Relaxed structures from a DFT study of W on Hf's site beside a vacancy of S in free-standing monolayer 1T-HfS2

They can include metastable forms and reference structures, such as a clean host or a free molecule. Learned potentials proposed many of the starting structures, and made any amorphous part.

A slab (Hf35S71W, charge +2, net moment 2 μB), relaxed in r2SCAN+rVV10:
107
Lattice="21.7999 0 0 -10.8999 18.8793 0 0 0 19" pbc="T T F"
S 3.783 4.262 7.918
S 10.905 16.614 7.943
S -0.028 4.134 8.048
S 18.015 4.261 7.997
S 1.654 0.995 8.106
S 5.454 1.047 8.088
S 7.298 4.201 8.138
S -1.858 7.348 8.089
S 5.485 7.349 8.12
S 1.836 7.352 8.061
S -3.661 10.487 8.141
S -0.006 10.498 8.097
S 3.651 10.493 8.116
S -1.824 13.641 8.13
S 1.82 13.642 8.127
S 5.466 13.639 8.132
S -7.302 16.737 8.11
S -3.637 16.779 8.121
S 0.001 16.786 8.143
S 3.645 16.787 8.138
S 7.29 16.792 8.123
S 20.168 1.027 8.242
S 9.086 1.052 8.155
S 12.723 1.058 8.172
S 16.373 1.051 8.164
S 10.907 4.203 8.184
S 14.516 4.201 8.188
S 9.102 7.34 8.184
S 12.711 7.341 8.21
S 16.311 7.352 8.164
S 7.287 10.479 8.152
S 10.908 10.475 8.194
S 14.51 10.483 8.179
S -5.473 13.622 8.153
S 9.098 13.603 8.151
S 12.708 13.621 8.161
Hf 2.05 3.269 9.163
W 10.897 18.453 9.233
Hf 19.74 3.298 9.27
Hf 0.005 6.305 9.445
Hf -7.304 18.875 9.44
Hf 5.531 3.131 9.55
Hf 3.676 6.374 9.53
Hf -1.805 9.459 9.528
Hf 1.813 9.456 9.516
Hf -5.428 15.741 9.546
Hf 9.104 3.14 9.598
Hf 12.692 3.138 9.623
Hf 16.261 3.126 9.628
Hf 7.28 6.299 9.603
Hf 10.895 6.295 9.649
Hf -3.679 6.38 9.584
Hf 9.079 9.434 9.622
Hf 5.471 9.473 9.568
Hf 16.336 9.456 9.606
Hf 14.548 12.545 9.611
Hf -3.623 12.594 9.566
Hf 0.006 12.596 9.556
Hf 3.636 12.589 9.558
Hf 7.275 12.599 9.58
Hf 10.878 12.56 9.628
Hf 12.781 15.614 9.619
Hf -1.806 15.73 9.576
Hf 1.822 15.731 9.575
Hf 5.453 15.724 9.566
Hf 9.072 15.723 9.582
Hf -3.639 18.862 9.557
Hf 0.002 18.867 9.588
Hf 3.643 18.857 9.578
Hf 7.302 18.854 9.58
Hf 14.508 6.297 9.652
Hf 12.699 9.431 9.658
S 3.517 2.14 10.827
S 1.815 5.118 10.811
S 18.269 2.156 10.923
S -1.8 5.158 10.873
S 0.006 8.339 10.935
S 9.227 17.847 10.918
S -9.27 17.915 10.858
S 7.234 2.083 11.012
S 10.888 2.081 11.049
S 5.414 5.226 10.97
S 16.378 5.241 11.027
S -3.609 8.396 11.018
S 3.61 8.376 10.98
S 7.245 8.388 11.035
S -5.439 11.548 11.041
S -1.809 11.524 10.989
S 1.814 11.519 10.98
S 5.439 11.535 11.009
S -7.259 14.706 11.047
S -3.647 14.694 11.002
S 0 14.677 11.006
S 3.646 14.684 11.002
S 7.271 14.692 11.012
S 10.905 14.703 11.019
S -1.841 17.828 11.009
S 1.828 17.822 11.018
S 5.498 17.836 11.011
S -5.529 17.86 10.953
S 14.539 2.075 11.057
S 9.064 5.228 11.051
S 12.713 5.229 11.077
S 10.886 8.389 11.082
S 14.548 8.397 11.069
S 9.068 11.543 11.052
S 12.721 11.547 11.062

A slab (Hf35S71W, charge +2), relaxed in r2SCAN+rVV10:
107
Lattice="21.7999 0 0 -10.8999 18.8793 0 0 0 19" pbc="T T F"
S 3.768 4.245 7.9
S 5.469 1.049 8.045
S 10.944 16.66 7.95
S 9.091 1.047 8.148
S -0.065 4.106 8.084
S 7.303 4.197 8.114
S 18.021 4.246 8.071
S -1.863 7.334 8.12
S 1.82 7.344 8.063
S 5.476 7.345 8.101
S -0.008 10.492 8.109
S 3.643 10.497 8.114
S 7.282 10.485 8.134
S -5.466 13.616 8.143
S -1.819 13.633 8.131
S 1.824 13.639 8.137
S 9.104 13.615 8.124
S 12.719 13.601 8.114
S 5.463 13.657 8.136
S -7.299 16.738 8.082
S -3.632 16.775 8.112
S 0.006 16.783 8.15
S 1.617 0.935 8.154
S 12.734 1.059 8.194
S 16.384 1.056 8.228
S 10.919 4.197 8.187
S 14.528 4.193 8.23
S 9.107 7.336 8.161
S 12.721 7.332 8.213
S 16.315 7.342 8.191
S -3.658 10.478 8.153
S 10.915 10.466 8.166
S 14.52 10.475 8.176
S 3.652 16.792 8.172
S 7.28 16.839 8.156
S 20.207 0.995 8.415
Hf 2.04 3.229 9.143
Hf 3.637 0.02 9.36
Hf 19.738 3.318 9.377
Hf 5.532 3.146 9.525
Hf 0.015 6.301 9.468
Hf 3.672 6.366 9.514
Hf -1.802 9.459 9.546
Hf 1.822 9.454 9.525
Hf 12.76 15.59 9.542
Hf -5.436 15.738 9.53
Hf 9.161 15.817 9.54
W 10.798 18.386 9.463
Hf 9.102 3.145 9.589
Hf 7.279 6.309 9.571
Hf 10.889 6.303 9.642
Hf -3.682 6.39 9.625
Hf 9.073 9.447 9.588
Hf 5.481 9.486 9.551
Hf 16.333 9.459 9.618
Hf 14.546 12.543 9.604
Hf -3.624 12.593 9.565
Hf 0.012 12.591 9.566
Hf 3.651 12.584 9.573
Hf 7.305 12.648 9.569
Hf 10.862 12.573 9.578
Hf -1.804 15.719 9.57
Hf 1.833 15.719 9.581
Hf 5.487 15.703 9.605
Hf 3.613 18.846 9.612
Hf -3.627 18.853 9.551
Hf -0.004 18.862 9.59
Hf 12.687 3.145 9.654
Hf 16.252 3.141 9.705
Hf 14.499 6.305 9.678
Hf 12.692 9.44 9.651
Hf 7.219 18.843 9.673
S 3.534 2.12 10.802
S 1.825 5.09 10.801
S -1.795 5.183 10.938
S 5.418 5.22 10.949
S 0.012 8.334 10.95
S -9.267 17.922 10.887
S -5.543 17.866 10.926
S 7.227 2.082 10.991
S 18.254 2.154 11.001
S 9.053 5.231 11.034
S -3.611 8.409 11.045
S 3.617 8.363 10.968
S 7.25 8.386 11.011
S -1.811 11.527 10.998
S 1.818 11.513 10.989
S 5.453 11.529 10.999
S 9.08 11.546 11.027
S -5.443 11.556 11.042
S 12.713 11.554 11.037
S -7.278 14.717 11.013
S -3.654 14.697 10.995
S -0.005 14.676 11.01
S 3.642 14.675 11.019
S 7.293 14.692 11.007
S 10.925 14.693 10.998
S -1.848 17.824 11.008
S 1.812 17.814 11.04
S 10.871 2.077 11.053
S 14.517 2.071 11.1
S 12.697 5.238 11.093
S 16.369 5.258 11.077
S 10.876 8.396 11.065
S 14.539 8.407 11.079
S 5.469 17.818 11.083
S 9.138 17.811 11.054

A slab (Hf35S71W, net moment 2 μB), relaxed in r2SCAN+rVV10:
107
Lattice="21.7999 0 0 -10.8999 18.8793 0 0 0 19" pbc="T T F"
S 10.901 16.616 7.905
S 3.78 4.245 7.992
S 18.021 4.245 7.993
S 0 4.13 8.077
S -1.846 7.352 8.109
S 1.846 7.352 8.108
S 0 10.504 8.149
S 5.431 1.031 8.195
S 9.08 1.037 8.222
S 12.72 1.037 8.222
S 16.369 1.032 8.195
S 7.29 4.187 8.195
S 10.9 4.185 8.213
S 14.511 4.187 8.195
S 5.48 7.344 8.165
S 9.092 7.328 8.204
S 12.709 7.328 8.204
S 16.321 7.344 8.165
S -3.65 10.5 8.169
S 3.65 10.5 8.169
S 7.277 10.485 8.178
S 10.9 10.461 8.177
S 14.523 10.485 8.179
S -5.463 13.648 8.189
S -1.823 13.644 8.195
S 1.823 13.644 8.195
S 5.464 13.648 8.188
S 9.087 13.611 8.152
S 12.714 13.611 8.153
S -7.287 16.789 8.165
S -3.65 16.772 8.205
S 0 16.775 8.215
S 3.651 16.773 8.204
S 7.287 16.789 8.164
S 1.618 0.974 8.272
S 20.182 0.974 8.271
Hf 2.05 3.25 9.247
Hf 19.75 3.251 9.249
W 10.899 18.376 9.436
Hf 0.001 6.298 9.477
Hf 5.527 3.102 9.62
Hf 9.102 3.126 9.644
Hf 12.699 3.126 9.643
Hf 16.273 3.101 9.621
Hf 7.285 6.298 9.641
Hf 14.515 6.298 9.642
Hf 3.682 6.371 9.588
Hf 18.118 6.371 9.589
Hf -1.816 9.462 9.567
Hf 1.817 9.463 9.567
Hf 5.489 9.488 9.609
Hf 9.093 9.459 9.629
Hf 12.708 9.459 9.63
Hf 16.312 9.488 9.609
Hf -3.655 12.605 9.624
Hf 0 12.607 9.621
Hf 3.656 12.605 9.623
Hf 7.31 12.644 9.621
Hf 10.9 12.612 9.583
Hf 14.491 12.644 9.622
Hf -5.514 15.74 9.643
Hf -1.836 15.736 9.65
Hf 1.836 15.736 9.649
Hf 5.515 15.741 9.643
Hf 9.187 15.781 9.589
Hf 12.615 15.781 9.591
Hf -7.391 18.845 9.61
Hf -3.677 18.846 9.627
Hf 3.678 18.846 9.627
Hf 7.393 18.845 9.61
Hf 0.001 18.855 9.648
Hf 10.9 6.302 9.655
S 3.526 2.169 10.934
S 18.274 2.168 10.935
S -1.804 5.129 10.868
S 1.805 5.129 10.868
S 5.425 5.238 11.025
S 16.376 5.238 11.025
S 0 8.331 10.971
S -3.614 8.38 11.028
S 3.615 8.379 11.028
S -1.815 11.514 11.036
S 1.817 11.515 11.036
S 7.248 2.086 11.086
S 10.9 2.087 11.095
S 14.552 2.086 11.087
S 9.078 5.234 11.082
S 12.722 5.234 11.082
S 7.261 8.393 11.062
S 10.9 8.392 11.078
S 14.54 8.393 11.063
S -5.454 11.534 11.055
S 5.455 11.534 11.054
S 9.091 11.539 11.053
S 12.709 11.539 11.053
S 10.9 14.65 11.06
S -7.308 14.694 11.063
S -3.656 14.682 11.068
S 0.001 14.674 11.073
S 3.657 14.682 11.068
S 7.309 14.694 11.062
S -9.18 17.831 11.054
S -5.513 17.844 11.062
S -1.836 17.826 11.081
S 1.836 17.826 11.082
S 5.513 17.844 11.062
S 9.18 17.829 11.055

A slab (Hf35S71W), relaxed in r2SCAN+rVV10:
107
Lattice="21.7999 0 0 -10.8999 18.8793 0 0 0 19" pbc="T T F"
S 3.774 4.24 7.921
S 11.001 16.631 7.865
S -0.031 4.137 8.039
S 18.016 4.252 7.993
S 5.439 1.026 8.124
S 7.294 4.185 8.137
S 5.476 7.345 8.107
S -1.857 7.352 8.093
S 1.832 7.356 8.063
S -0.005 10.508 8.121
S 3.643 10.508 8.125
S 7.278 10.49 8.125
S 10.911 10.459 8.14
S 9.105 13.621 8.091
S 12.728 13.608 8.124
S -7.282 16.756 8.129
S 7.256 16.8 8.122
S 1.597 0.954 8.191
S 9.076 1.03 8.188
S 12.719 1.038 8.201
S 16.373 1.038 8.186
S 10.904 4.183 8.181
S 14.515 4.187 8.186
S 9.098 7.325 8.154
S 12.714 7.327 8.186
S 16.315 7.347 8.156
S -3.654 10.496 8.156
S 14.525 10.48 8.163
S -5.461 13.633 8.17
S -1.822 13.644 8.173
S 1.821 13.649 8.167
S 5.459 13.663 8.153
S -3.642 16.77 8.172
S 0 16.775 8.191
S 3.651 16.777 8.186
S 20.17 1.004 8.276
Hf 2.033 3.229 9.155
Hf 19.736 3.277 9.266
Hf 0.003 6.295 9.447
W 10.716 18.344 9.379
Hf 3.674 6.369 9.522
Hf -1.807 9.461 9.543
Hf 1.823 9.465 9.53
Hf 10.864 12.607 9.541
Hf 9.217 15.893 9.508
Hf -7.376 18.869 9.48
Hf 5.52 3.111 9.55
Hf 9.101 3.126 9.6
Hf 12.698 3.119 9.62
Hf 16.272 3.081 9.617
Hf 7.278 6.3 9.581
Hf 10.895 6.299 9.623
Hf 14.511 6.286 9.638
Hf 18.111 6.374 9.584
Hf 12.696 9.449 9.618
Hf 5.488 9.502 9.551
Hf 9.078 9.46 9.569
Hf 16.319 9.471 9.603
Hf -3.639 12.604 9.602
Hf 0.015 12.608 9.599
Hf 3.668 12.616 9.591
Hf 14.513 12.59 9.607
Hf 7.322 12.686 9.563
Hf -5.491 15.743 9.598
Hf -1.819 15.733 9.629
Hf 1.855 15.739 9.626
Hf 12.663 15.669 9.589
Hf 5.543 15.752 9.642
Hf -3.662 18.845 9.596
Hf 3.706 18.841 9.608
Hf 7.447 18.812 9.619
Hf 0.018 18.853 9.621
S 3.516 2.154 10.85
S 1.81 5.106 10.803
S 18.274 2.171 10.934
S -1.801 5.152 10.868
S 0.008 8.331 10.942
S -9.289 17.851 10.898
S 7.23 2.092 11.032
S 5.416 5.231 10.96
S 9.062 5.234 11.035
S 16.372 5.241 11.017
S -3.613 8.388 11.018
S 3.62 8.369 10.974
S 7.256 8.392 11.005
S 10.881 8.392 11.043
S 14.534 8.394 11.05
S -5.454 11.537 11.044
S -1.811 11.515 11.015
S 1.823 11.51 11.004
S 5.467 11.533 11.003
S 9.086 11.541 11.004
S 12.7 11.54 11.024
S -7.3 14.693 11.04
S -3.658 14.686 11.042
S 0.001 14.674 11.05
S 3.653 14.675 11.045
S 7.323 14.697 11.021
S 10.892 14.655 11.011
S -5.55 17.86 11.001
S 10.887 2.09 11.064
S 14.541 2.084 11.075
S 12.707 5.232 11.062
S -1.848 17.831 11.053
S 1.829 17.828 11.06
S 5.503 17.839 11.057
S 9.13 17.815 11.135

A slab (Hf35S71W, net moment 4 μB), relaxed in r2SCAN+rVV10:
107
Lattice="21.7999 0 0 -10.8999 18.8793 0 0 0 19" pbc="T T F"
S 1.729 0.987 8.021
S 20.071 0.988 8.017
S 0 4.17 7.982
S 3.713 4.216 7.985
S 18.086 4.216 7.982
S 10.899 16.729 7.975
S 5.442 1.045 8.099
S 9.081 1.047 8.134
S 12.718 1.047 8.134
S 16.356 1.045 8.097
S 7.273 4.193 8.131
S 10.899 4.195 8.145
S 14.525 4.192 8.128
S -1.836 7.34 8.074
S 1.836 7.339 8.076
S 5.458 7.333 8.125
S 16.34 7.333 8.122
S -3.646 10.487 8.116
S 0 10.488 8.099
S 3.645 10.486 8.118
S 7.274 10.482 8.136
S 10.899 10.481 8.142
S 14.524 10.482 8.134
S -5.461 13.637 8.121
S -1.822 13.633 8.122
S 1.821 13.633 8.123
S 5.46 13.637 8.123
S 9.086 13.63 8.114
S 12.711 13.631 8.113
S -7.286 16.777 8.076
S -3.645 16.773 8.115
S 0 16.776 8.126
S 3.644 16.772 8.115
S 7.284 16.776 8.076
S 9.086 7.337 8.154
S 12.712 7.337 8.152
Hf 1.944 3.169 9.225
Hf 19.856 3.171 9.225
W 10.896 18.697 9.374
Hf 5.482 3.11 9.549
Hf 16.317 3.108 9.545
Hf -3.644 6.324 9.548
Hf 0.001 6.271 9.468
Hf -1.813 9.44 9.525
Hf 1.812 9.441 9.527
Hf 9.132 15.798 9.525
Hf 12.666 15.8 9.524
Hf -7.37 18.87 9.487
Hf -3.669 18.857 9.541
Hf 3.672 18.857 9.54
Hf 7.376 18.871 9.485
Hf 9.09 3.132 9.571
Hf 12.709 3.132 9.568
Hf 3.643 6.323 9.55
Hf 7.269 6.29 9.582
Hf 10.9 6.296 9.594
Hf 14.531 6.289 9.58
Hf 5.467 9.461 9.562
Hf 9.085 9.452 9.585
Hf 12.713 9.451 9.584
Hf 16.331 9.461 9.559
Hf -3.647 12.592 9.558
Hf 0 12.592 9.553
Hf 3.647 12.593 9.559
Hf 7.292 12.625 9.565
Hf 10.899 12.613 9.551
Hf 14.506 12.624 9.563
Hf -5.486 15.744 9.558
Hf -1.828 15.733 9.561
Hf 1.827 15.733 9.561
Hf 5.485 15.746 9.56
Hf 0.001 18.865 9.561
S -1.787 5.112 10.849
S 3.516 2.129 10.878
S 18.282 2.128 10.876
S 1.784 5.112 10.85
S -0.001 8.337 10.939
S -9.176 17.896 10.943
S 9.174 17.895 10.946
S 7.24 2.082 10.999
S 10.9 2.087 11.011
S 14.559 2.083 10.997
S 5.421 5.221 10.978
S 9.075 5.23 11.018
S 12.724 5.23 11.016
S 16.378 5.221 10.974
S -3.614 8.367 10.981
S 3.613 8.367 10.983
S 7.257 8.387 11.013
S 10.9 8.391 11.025
S 14.542 8.387 11.01
S -5.452 11.535 10.995
S -1.816 11.518 10.977
S 1.815 11.519 10.979
S 5.45 11.535 10.997
S 9.089 11.551 11.007
S 12.71 11.551 11.006
S -7.294 14.709 10.98
S -3.651 14.688 10.989
S -0.001 14.678 10.992
S 3.649 14.688 10.99
S 7.293 14.709 10.982
S 10.899 14.719 10.985
S -1.833 17.828 10.99
S 1.832 17.829 10.99
S -5.51 17.853 10.959
S 5.508 17.854 10.959

A slab (Hf35S71W, charge +1, net moment 3 μB), relaxed in r2SCAN+rVV10:
107
Lattice="21.7999 0 0 -10.8999 18.8793 0 0 0 19" pbc="T T F"
S 3.787 4.258 7.942
S 18.013 4.258 7.944
S 10.9 16.601 7.947
S 0 4.135 8.028
S 5.436 1.042 8.127
S 16.363 1.043 8.127
S 7.292 4.198 8.149
S 14.508 4.198 8.15
S 5.485 7.348 8.128
S 16.315 7.347 8.129
S -1.847 7.352 8.064
S 1.846 7.352 8.064
S -3.654 10.493 8.121
S 0 10.499 8.094
S 3.653 10.493 8.12
S 7.283 10.478 8.149
S 14.517 10.478 8.15
S -5.465 13.637 8.134
S -1.823 13.641 8.129
S 1.822 13.641 8.129
S 5.464 13.637 8.133
S 9.088 13.604 8.13
S 12.712 13.604 8.13
S -7.29 16.779 8.101
S -3.645 16.776 8.131
S 0 16.78 8.143
S 3.645 16.777 8.131
S 7.289 16.779 8.101
S 1.647 1.005 8.168
S 9.081 1.049 8.158
S 12.718 1.049 8.158
S 20.153 1.006 8.167
S 10.9 4.198 8.171
S 9.095 7.337 8.178
S 12.705 7.337 8.179
S 10.9 10.47 8.166
Hf 2.056 3.269 9.193
Hf 19.745 3.269 9.194
W 10.899 18.467 9.315
Hf 0 6.3 9.432
Hf -3.679 6.376 9.546
Hf 3.679 6.376 9.544
Hf -1.813 9.459 9.518
Hf 1.812 9.459 9.517
Hf -7.349 18.857 9.523
Hf 7.35 18.858 9.523
Hf 5.532 3.118 9.571
Hf 9.105 3.134 9.597
Hf 12.695 3.134 9.597
Hf 16.268 3.118 9.572
Hf 7.285 6.3 9.61
Hf 10.9 6.3 9.631
Hf 14.515 6.299 9.61
Hf 9.089 9.446 9.613
Hf 12.711 9.445 9.614
Hf 5.477 9.478 9.573
Hf 16.322 9.478 9.573
Hf -3.643 12.595 9.563
Hf 0 12.6 9.556
Hf 3.643 12.596 9.563
Hf 7.289 12.611 9.58
Hf 10.9 12.585 9.583
Hf 14.511 12.61 9.58
Hf -5.474 15.735 9.567
Hf -1.824 15.732 9.577
Hf 1.824 15.732 9.576
Hf 5.474 15.735 9.566
Hf 9.107 15.736 9.56
Hf 12.693 15.735 9.56
Hf -3.659 18.852 9.559
Hf 0 18.861 9.582
Hf 3.659 18.852 9.559
S -1.806 5.132 10.824
S 1.806 5.133 10.823
S 3.525 2.16 10.87
S 18.275 2.16 10.87
S 0 8.335 10.926
S -9.2 17.851 10.942
S 9.199 17.851 10.943
S 7.248 2.081 11.025
S 10.9 2.082 11.039
S 14.551 2.081 11.026
S 5.42 5.234 10.983
S 9.076 5.229 11.047
S 12.724 5.229 11.047
S 16.379 5.234 10.984
S -3.61 8.382 10.988
S 3.61 8.382 10.987
S 7.253 8.392 11.034
S 14.546 8.392 11.035
S -5.444 11.537 11.012
S -1.813 11.52 10.981
S 1.813 11.52 10.981
S 5.444 11.537 11.011
S 9.082 11.545 11.033
S 12.717 11.545 11.033
S -7.281 14.694 11.004
S -3.65 14.688 11.002
S 0 14.677 11.005
S 3.65 14.688 11.001
S 7.28 14.694 11.004
S 10.9 14.692 11.011
S -5.512 17.849 10.984
S -1.835 17.826 11.01
S 1.835 17.826 11.01
S 5.511 17.849 10.984
S 10.9 8.391 11.058

A slab (Hf35S71W, charge +1, net moment 1 μB), relaxed in r2SCAN+rVV10:
107
Lattice="21.7999 0 0 -10.8999 18.8793 0 0 0 19" pbc="T T F"
S 10.906 16.602 7.936
S -0.005 4.135 8.046
S 3.781 4.254 7.952
S 18.02 4.255 7.968
S 5.436 1.041 8.134
S 16.37 1.043 8.147
S 5.482 7.346 8.135
S 16.316 7.347 8.144
S -1.849 7.351 8.081
S 1.844 7.351 8.076
S -3.654 10.494 8.136
S -0.002 10.498 8.108
S 3.651 10.493 8.129
S -5.466 13.637 8.146
S -1.824 13.64 8.142
S 1.822 13.641 8.14
S 5.464 13.638 8.141
S 9.087 13.604 8.129
S 12.712 13.602 8.133
S -7.29 16.775 8.11
S -3.645 16.776 8.143
S 3.647 16.778 8.143
S 7.291 16.782 8.112
S 1.636 0.994 8.183
S 9.081 1.047 8.169
S 12.721 1.048 8.172
S 20.171 1.003 8.212
S 7.291 4.195 8.157
S 10.901 4.196 8.181
S 14.513 4.195 8.166
S 9.095 7.334 8.184
S 12.707 7.335 8.188
S 7.282 10.477 8.154
S 10.9 10.466 8.169
S 14.518 10.479 8.16
S 0 16.78 8.155
Hf 2.051 3.265 9.205
Hf 19.748 3.276 9.229
W 10.895 18.435 9.311
Hf 0.001 6.302 9.449
Hf -1.814 9.46 9.534
Hf 1.812 9.46 9.53
Hf -7.34 18.855 9.526
Hf 7.352 18.851 9.547
Hf 5.53 3.118 9.581
Hf 9.104 3.134 9.607
Hf 12.696 3.134 9.61
Hf 16.27 3.116 9.593
Hf 7.284 6.298 9.615
Hf 10.9 6.3 9.638
Hf 14.515 6.299 9.623
Hf -3.681 6.38 9.565
Hf 3.678 6.375 9.553
Hf 9.088 9.444 9.617
Hf 12.711 9.446 9.621
Hf 5.478 9.478 9.58
Hf 16.319 9.482 9.588
Hf -3.645 12.596 9.578
Hf 0 12.6 9.568
Hf 3.644 12.595 9.572
Hf 7.291 12.612 9.584
Hf 10.899 12.582 9.581
Hf 14.507 12.616 9.592
Hf -5.477 15.733 9.577
Hf -1.825 15.731 9.588
Hf 1.825 15.732 9.587
Hf 5.476 15.733 9.576
Hf 9.11 15.731 9.565
Hf 12.689 15.724 9.569
Hf -3.655 18.851 9.571
Hf 0.003 18.861 9.594
Hf 3.663 18.853 9.574
S -1.804 5.139 10.849
S 1.807 5.129 10.835
S 3.523 2.156 10.877
S 18.275 2.155 10.895
S 0.001 8.336 10.941
S -9.217 17.862 10.934
S 7.246 2.081 11.035
S 14.55 2.079 11.043
S 5.42 5.233 10.991
S 16.377 5.235 11.002
S -3.612 8.385 11.005
S 3.612 8.38 10.996
S 7.253 8.392 11.04
S 14.543 8.394 11.047
S -5.446 11.54 11.025
S -1.813 11.521 10.995
S 1.814 11.52 10.992
S 5.446 11.537 11.018
S 9.083 11.544 11.035
S 12.713 11.546 11.039
S -7.282 14.699 11.021
S -3.65 14.689 11.014
S 0.001 14.678 11.016
S 3.652 14.687 11.011
S 7.285 14.693 11.012
S 10.898 14.686 11.017
S -1.836 17.826 11.022
S 1.835 17.825 11.023
S 5.512 17.844 11
S 9.212 17.847 10.954
S -5.516 17.85 10.994
S 10.899 2.082 11.05
S 9.074 5.229 11.054
S 12.722 5.229 11.058
S 10.898 8.391 11.064

A slab (Hf35S71W, charge +1, net moment 1 μB), relaxed in HSE06:
107
Lattice="21.8967 0 0 -10.9484 18.9631 0 0 0 19" pbc="T T F"
S 3.807 4.276 7.949
S 10.951 16.672 7.945
S 18.089 4.278 7.961
S 5.461 1.046 8.139
S -0.004 4.148 8.052
S -1.856 7.381 8.081
S 1.851 7.381 8.075
S 5.508 7.379 8.132
S 16.387 7.382 8.142
S -3.67 10.54 8.135
S -0.002 10.544 8.106
S 3.667 10.539 8.126
S -5.49 13.7 8.148
S -1.832 13.701 8.141
S 1.829 13.702 8.138
S 5.488 13.701 8.14
S 9.127 13.666 8.134
S 12.769 13.665 8.138
S -7.323 16.856 8.117
S -3.663 16.85 8.145
S 3.664 16.853 8.144
S 7.325 16.863 8.119
S 1.643 0.999 8.198
S 16.446 1.046 8.153
S 20.266 1.007 8.232
S 9.122 1.052 8.168
S 12.779 1.052 8.17
S 7.326 4.216 8.155
S 10.95 4.216 8.178
S 14.575 4.216 8.164
S 9.136 7.368 8.182
S 12.764 7.369 8.187
S 7.314 10.524 8.152
S 10.949 10.515 8.169
S 14.582 10.527 8.161
S 0 16.854 8.153
Hf 2.07 3.281 9.199
Hf 19.824 3.292 9.216
W 10.952 18.514 9.323
Hf 0.001 6.326 9.445
Hf 3.698 6.404 9.547
Hf -1.821 9.501 9.528
Hf 1.82 9.5 9.523
Hf -7.378 18.941 9.533
Hf 5.56 3.132 9.576
Hf 9.147 3.148 9.599
Hf 12.751 3.148 9.603
Hf 16.337 3.132 9.587
Hf 7.318 6.327 9.611
Hf 10.948 6.329 9.633
Hf 14.578 6.329 9.62
Hf -3.701 6.409 9.557
Hf 5.502 9.52 9.573
Hf 9.129 9.487 9.613
Hf 12.767 9.49 9.616
Hf 16.392 9.526 9.583
Hf 3.659 12.65 9.565
Hf 10.947 12.641 9.58
Hf -3.66 12.652 9.574
Hf -0.001 12.655 9.563
Hf 7.323 12.667 9.578
Hf 14.57 12.675 9.588
Hf -5.502 15.804 9.58
Hf -1.833 15.8 9.584
Hf 1.832 15.8 9.582
Hf 5.499 15.802 9.575
Hf 9.153 15.808 9.564
Hf 12.739 15.808 9.568
Hf -3.673 18.934 9.567
Hf 0.002 18.944 9.588
Hf 3.678 18.935 9.57
Hf 7.389 18.935 9.556
S -1.817 5.159 10.836
S 1.82 5.151 10.826
S 3.546 2.174 10.873
S 18.351 2.175 10.888
S 0.001 8.371 10.931
S -9.251 17.936 10.942
S 7.284 2.092 11.027
S 10.948 2.091 11.041
S 14.611 2.09 11.034
S 5.447 5.258 10.983
S 9.116 5.253 11.045
S 12.777 5.253 11.049
S 16.449 5.26 10.993
S -3.628 8.423 10.995
S 3.629 8.419 10.986
S 7.286 8.43 11.031
S 14.608 8.432 11.039
S -5.47 11.591 11.017
S -1.821 11.571 10.986
S 1.822 11.57 10.982
S 5.469 11.587 11.008
S 9.122 11.595 11.028
S 12.769 11.596 11.033
S 0.001 14.742 11.007
S -7.314 14.762 11.013
S -3.665 14.753 11.008
S 3.667 14.751 11.003
S 7.315 14.755 11.003
S 10.946 14.752 11.013
S -5.536 17.931 10.992
S -1.842 17.906 11.014
S 1.843 17.904 11.014
S 5.534 17.923 10.997
S 9.252 17.916 10.956
S 10.947 8.429 11.055
